r2SCAN meta-GGA predicts that ThZn2 [P6/mmm] has a bandgap calculated with spin–orbit coupling (SOC) of 0.00 eV.
HSE06 hybrid DFT gives pyrite-type SiN2 a computed direct band gap of 7.33 eV and a bandgap calculated with spin–orbit coupling (SOC) of 6.73 eV.
r²SCAN+rVV10 gives C15H10O2 [P-1] an average QTAIM atomic volume of C of 10.3 Å3, an average QTAIM atomic volume of H of 6.7 Å3 and an average QTAIM atomic volume of O of 16.4 Å3.
r²SCAN+rVV10 gives ZnSeO3 [No. 12] a formation enthalpy of -1.2 eV per atom. Experiment gives ZnSeO3 (β) a formation enthalpy of -652.7 kJ/mol (298 K, approximate, derived from dissolution enthalpy, acid solution calorimetry).
r²SCAN+rVV10 gives C4H8CdF4MoN2O4 [P3221] an average QTAIM atomic volume of N of 13.9 Å3, an average QTAIM atomic volume of H of 3.3 Å3, an average QTAIM atomic volume of Cd of 14.8 Å3, an average QTAIM atomic volume of Mo of 8.8 Å3, an average QTAIM atomic volume of C of 10.0 Å3 and an average QTAIM atomic volume of O of 18.0 Å3.
r2SCAN meta-GGA gives Zr2OsPtBi2 [No. 122] a formation enthalpy of -0.6 eV per atom.
r²SCAN+rVV10 predicts that C28H28N2O4 [No. 2] has a distance between the nearest hydrogen and oxygen atoms of 1.01 Å, a distance between the nearest carbon and hydrogen atoms of 1.08 Å, a distance between the nearest carbon and nitrogen atoms of 1.29 Å, a distance between the nearest carbon and oxygen atoms of 1.34 Å, a shortest C–C distance of 1.37 Å and a distance between the nearest oxygen and nitrogen atoms of 1.38 Å.
r²SCAN+rVV10 predicts that Y8SiBi3Te4 [No. 166] has a ⟨q_Bader⟩(Y) of 1.69 e, a ⟨q_Bader⟩(Si) of -2.26 e, a ⟨q_Bader⟩(Bi) of -1.77 e and a ⟨q_Bader⟩(Te) of -1.49 e.
r2SCAN meta-GGA predicts that Ti4NbIr [C2/m] has a distance between the nearest titanium and iridium atoms of 2.66 Å and a distance between the nearest titanium and niobium atoms of 2.74 Å.
r²SCAN+rVV10 gives Cs3NaAu2P2 [No. 6] a computed Eg of 1.0 eV.
r²SCAN+rVV10 predicts that Tl2GeBr4 [C2/m] has an effective electron mass in the b direction of 0.21 mₑ, an electron eff. mass (4° off the (100) normal) of 0.29 mₑ and an electron effective mass in a direction tilted 4 degrees from the c axis of 0.61 mₑ.
r2SCAN meta-GGA gives Na3Li3MgCl8 [No. 166] a formation enthalpy of -2.1 eV per atom.
r²SCAN+rVV10 predicts that Er2PoS2 [No. 71] has a m*h,a of 0.14 mₑ, a hole effective mass along the c axis of 0.88 mₑ and a hole effective mass along [010] of 1.7 mₑ.
r2SCAN meta-GGA predicts that Sr3Zn6Sn5 [No. 59] has a PDOS(EF) of strontium 4d orbitals per eV per atom of Sr of 0.39, a PDOS(EF) of zinc 3d orbitals per eV per atom of Zn of 0.011, a PDOS(EF) of tin 5s orbitals per eV per atom of Sn of 0.028 and a PDOS(EF) of tin 5p orbitals per eV per atom of Sn of 0.46.
r²SCAN+rVV10 gives Ca3LaSe4 [Cmmm] a ⟨q_Bader⟩(Ca) of 1.46 e, a ⟨q_Bader⟩(La) of 1.65 e and a ⟨q_Bader⟩(Se) of -1.51 e.
r²SCAN+rVV10 predicts that CsBr2F [P4/mmm] has an effective mass of holes in the a–b plane of 2.0 mₑ and a hole effective mass along the c axis of 1.9 mₑ.
r2SCAN meta-GGA gives TaNb2MoCo2 [No. 42] an elastic stiffness constant C11 of 385 GPa, an elastic stiffness constant C12 of 153 GPa, an elastic stiffness constant C13 of 159 GPa, an elastic stiffness constant C22 of 324 GPa, an elastic stiffness constant C23 of 217 GPa and an elastic stiffness constant C33 of 336 GPa.
HSE06 hybrid DFT predicts that TiSn(PO4)2 [No. 11] has a computed Eg of 3.0 eV.
r2SCAN meta-GGA predicts that Y6ZnSi2 [No. 71] has an Im ε_inter at ħω = 0.5 eV of 46, an Im ε_inter at ħω = 0.75 eV of 44, an Im ε_inter at ħω = 1 eV of 29, an Im ε_inter at ħω = 1.25 eV of 25, an Im ε_inter at ħω = 1.5 eV of 20 and an Im ε_inter at ħω = 2 eV of 16.
r²SCAN+rVV10 shifted to the HSE06 gap predicts that C11H20Cl3GaN2 [No. 2] has a direct optical absorption onset E_onset at 1 μm⁻¹ of 5.28 eV, a computed excess of the optical onset over the energy gap of 0.07 eV, a direct optical absorption onset E_onset at 10 μm⁻¹ of 5.30 eV, a 589 nm absorption coefficient due to k-conserving transitions of 0.00 per μm and an ideal solar cell efficiency η (thickness L = 0.5 μm, direct absorption) of 0.0 %.
r2SCAN meta-GGA predicts that CsNa4Au3F12 [No. 204] has a ⟨q_Bader⟩(Cs) of 0.92 e, a ⟨q_Bader⟩(Na) of 0.91 e, a ⟨q_Bader⟩(Au) of 1.27 e and a ⟨q_Bader⟩(F) of -0.69 e.
r2SCAN meta-GGA predicts that SrSn5 [Immm] has an elastic stiffness constant C11 of 82.0 GPa, an elastic stiffness constant C12 of 20.6 GPa, an elastic stiffness constant C13 of 45.3 GPa, an elastic stiffness constant C22 of 73.3 GPa, an elastic stiffness constant C23 of 20.3 GPa and an elastic stiffness constant C33 of 62.7 GPa.
r²SCAN+rVV10 gives Rb2BiNpTe4 [No. 10] a computed direct band gap of 1.17 eV and a bandgap calculated with spin–orbit coupling (SOC) of 0.38 eV.
r²SCAN+rVV10 predicts that MgB3O3(OH)5·5H2O [No. 2] has a H 1s PDOS per atom integrated over occupied states of 0.4, a H 1s-band center vs. VBM (occupied states) of -6.58 eV, a B 2p PDOS per atom integrated over occupied states of 1.1, a B 2p-band center vs. VBM (occupied states) of -5.26 eV, an O 2p PDOS per atom integrated over occupied states of 5.0 and an O 2p-band center vs. VBM (occupied states) of -3.39 eV.